First-principles data

Formula & Space group & Case & Method & Remark & Result \\
\hline
NbO & Pm3̄m, cubic & - & r2SCAN+rVV10 & - & density of states within about 0.4 eV of the Fermi level 0.359 states/eV per atom \\
HfTaCN & P1 & - & DFT (PBE) & - & density of states within about 0.4 eV of the Fermi level 0.252 states/eV per atom \\
half-Heusler MnNiSb & - & antimony-site lead, 1 in every 8 substituted & LAK & - & density of states within about 0.4 eV of the Fermi level 0.350 states/eV per atom; spin polarisation near the Fermi level 36.09 %; net spin moment of the cell 32.51 μB; largest spin moment on one atom 4.039 μB \\
Co₂AlBe & Fm3̄m, cubic & - & DFT (PBEsol) & doubtful & density of states within about 0.4 eV of the Fermi level 0.545 states/eV per atom \\
VMoS2Se2 & P-6m2 & neutral Se vacancy, 24-atom cell & MS2 & - & density of states within about 0.4 eV of the Fermi level 0.217 states/eV per atom; spin polarisation near the Fermi level -7.19 %; net spin moment of the cell 0.506 μB; largest spin moment on one atom 0.305 μB \\
Ru₅W₄Ti & P4/mmm, tetragonal & tungsten-site tantalum (site 1 of 2), 12.5% Ta-doped & optB88-vdW & - & density of states within about 0.4 eV of the Fermi level 0.916 states/eV per atom \\
W₂TaCN₂ & Cm, monoclinic & nitrogen-site phosphorus (next to 3 Ta and 3 W), 8.33% P-doped & DFT (PBE) & - & density of states within about 0.4 eV of the Fermi level 0.281 states/eV per atom \\
Zr₂SeTe₃ & P3m1, trigonal & neutral vacancy on the tellurium sublattice (site 3 of 3), simulation box of 24 atoms & PBE+D3(BJ) & - & density of states within about 0.4 eV of the Fermi level 0.441 states/eV per atom \\
PdCdLi₂ & Fm3̄m, cubic & cadmium-site indium, 25% In-doped & DFT (r2SCAN) & doubtful & density of states within about 0.4 eV of the Fermi level 0.272 states/eV per atom \\
Ge₂PbC₃ & P3m1, trigonal & neutral copper in an interstitial position, simulation box of 24 atoms & DFT (r2SCAN) & - & density of states within about 0.4 eV of the Fermi level 0.198 states/eV per atom \\
PbLi₃ & Fm3̄m, cubic & lead-site bismuth, 1 in every 8 substituted & DFT (r2SCAN) & - & density of states within about 0.4 eV of the Fermi level 0.303 states/eV per atom \\
Cr₂Nb₂CN & P4mm, tetragonal & nitrogen-site chlorine, 1 in every 4 substituted & DFT (PBEsol) & - & density of states within about 0.4 eV of the Fermi level 0.531 states/eV per atom \\
Al2Cu & P2/m & Zn substituting for Al (next to 8 Al and 4 Cu), 1 in 24 & LAK & - & density of states within about 0.4 eV of the Fermi level 0.297 states/eV per atom \\
Pt2GeSi & Pmn21 & - & DFT (PBE) & - & density of states within about 0.4 eV of the Fermi level 0.272 states/eV per atom \\
Al₄CaSrSi₄ & P2/m, monoclinic & aluminum-site indium (site 2 of 2), 12.5% In-doped & WC & - & density of states within about 0.4 eV of the Fermi level 0.147 states/eV per atom \\
TiFe6Ge6 & P6/mmm & Si substituting for Ge (site 1 of 3), 16.7% Si & DFT-LDA & - & density of states within about 0.4 eV of the Fermi level 1.028 states/eV per atom; spin polarisation near the Fermi level -37.12 %; net spin moment of the cell 7.701 μB; largest spin moment on one atom 1.331 μB \\
Pb₂Ag₅O₆ & P3̄1m, trigonal & silver-site gold (3-fold site), 1 in every 10 substituted & LAK & - & density of states within about 0.4 eV of the Fermi level 0.103 states/eV per atom \\
Mo2WVS8 & Pmm2 & - & GFN1-xTB (tight binding) & doubtful: it relaxed to a cell whose proportions differ from the given one's by over 8% & density of states within about 0.4 eV of the Fermi level 0.439 states/eV per atom; shear modulus (Hill average) 23.64 GPa; Young's modulus (Hill average) 61.46 GPa; highest zone-centre vibration of the computed cell 432.5 cm⁻¹; energy of mixing from W3VS8 and Mo3VS8 in the Pmm2 structure -21.40 meV/atom; Poisson's ratio (Hill average) 0.300 \\
NiTa₃Si₄ & Pm, monoclinic & - & DFT (PBEsol) & - & density of states within about 0.4 eV of the Fermi level 0.434 states/eV per atom \\
SnGe₅ & P3m1, trigonal & neutral tin on the germanium site (site 2 of 5), simulation box of 24 atoms & DFT-LDA & - & density of states within about 0.4 eV of the Fermi level 0.069 states/eV per atom \\
Sn₄GeCSi₁₀ & Cm, monoclinic & - & DFT (r2SCAN) & - & density of states within about 0.4 eV of the Fermi level 0.168 states/eV per atom \\
Ta₂AgLiTe₆ & C2/m, monoclinic & neutral vacancy on the tellurium sublattice (next to 2 Ag, 3 Ta and 7 Te), simulation box of 30 atoms & DFT (PBE) & - & density of states within about 0.4 eV of the Fermi level 0.308 states/eV per atom \\
SnMgSb₂ & R3m, rhombohedral & tin-site bismuth, 1 in every 7 substituted & MS2 & doubtful & density of states within about 0.4 eV of the Fermi level 0.213 states/eV per atom \\
AlGa₅PN₅ & Cm, monoclinic & - & PBEsol+D3 & doubtful & density of states within about 0.4 eV of the Fermi level 0.016 states/eV per atom \\
PbHCl & P63/mmc & neutral H vacancy, 24-atom cell & DFT (PBEsol) & - & density of states within about 0.4 eV of the Fermi level 0.154 states/eV per atom \\
Sn₂Au₄K & I4/mcm, tetragonal & potassium-site sodium, 1 in every 4 substituted & DFT (r2SCAN) & - & density of states within about 0.4 eV of the Fermi level 0.336 states/eV per atom \\